Compound  Symmetry  Functional  Net magnetic moment [μB per atom]
tetragonal MnCu3In4  I4/mmm  PBEsol+SOC  0.3